{"compound": "InGaZnO4 with an amorphous structure", "system": "O atom (neighbours Ga at 1.88 Å (which has 5 O), Zn at 1.92 Å (4 O), Zn at 1.95 Å (4 O); 3.46 Å from the defect) at an O vacancy (charge +1; the missing O was bonded to 1 Ga and 2 Zn; nearest metals Zn at 1.8 Å, Zn at 2.6 Å, Ga at 3.5 Å, Zn at 3.6 Å and Zn at 3.6 Å)", "method": "HSE06 on r2SCAN geometries", "remark": "a learned potential made the glass; it may ionize in a larger cell; this form is never the stable one in HSE06", "net s spin on the atom (in its PAW sphere) [electrons]": 0.009, "net p spin on the atom (in its PAW sphere) [electrons]": 0.065}